{"formula": "La2RhGa5", "sg": "Cmcm", "xc": "r²SCAN", "La 5d PDOS at E_F (states/eV/La atom)": 0.38, "La 4f PDOS at E_F (states/eV/La atom)": 0.084, "Rh 4d PDOS at E_F (states/eV/Rh atom)": 0.35, "Ga 4s PDOS at E_F (states/eV/Ga atom)": 0.038, "Ga 4p PDOS at E_F (states/eV/Ga atom)": 0.20}
{"formula": "NaAg2OsBr8", "sg": "P2/m", "xc": "r²SCAN+rVV10", "Ag 4d PDOS at E_F (states/eV/Ag atom)": 0.34, "Os 5d PDOS at E_F (states/eV/Os atom)": 0.79, "Br 4p PDOS at E_F (states/eV/Br atom)": 0.25}
{"formula": "monoclinic Ca2ZnSi2", "sg": "C2/m, no. 12", "xc": "r²SCAN", "Ca 3d PDOS at E_F (states/eV/Ca atom)": 0.34, "Zn 3d PDOS at E_F (states/eV/Zn atom)": 0.006, "Si 3p PDOS at E_F (states/eV/Si atom)": 0.15}
{"formula": "hexagonal Zr2GaN", "sg": "P6_3/mmc, no. 194", "xc": "r²SCAN", "Zr 4d PDOS at E_F (states/eV/Zr atom)": 0.47, "Ga 4s PDOS at E_F (states/eV/Ga atom)": 0.009, "Ga 4p PDOS at E_F (states/eV/Ga atom)": 0.18, "N 2p PDOS at E_F (states/eV/N atom)": 0.049}
{"formula": "monoclinic CaMgCd4", "sg": "C2/m, no. 12", "xc": "r²SCAN", "Ca 3d PDOS at E_F (states/eV/Ca atom)": 0.70, "Cd 4d PDOS at E_F (states/eV/Cd atom)": 0.006}
{"formula": "monoclinic Ni8BP2", "sg": "C2/m, no. 12", "xc": "r²SCAN", "Ni 3d PDOS at E_F (states/eV/Ni atom)": 0.46, "B 2p PDOS at E_F (states/eV/B atom)": 0.17, "P 3p PDOS at E_F (states/eV/P atom)": 0.22}
{"formula": "Sc4Rh2Cu", "sg": "R-3m", "xc": "r²SCAN", "Sc 3d PDOS at E_F (states/eV/Sc atom)": 0.66, "Rh 4d PDOS at E_F (states/eV/Rh atom)": 0.14, "Cu 3d PDOS at E_F (states/eV/Cu atom)": 0.094}
{"formula": "orthorhombic Sc2Mg3Co2", "sg": "Cmmm, no. 65", "xc": "r²SCAN", "Sc 3d PDOS at E_F (states/eV/Sc atom)": 0.51, "Co 3d PDOS at E_F (states/eV/Co atom)": 0.32}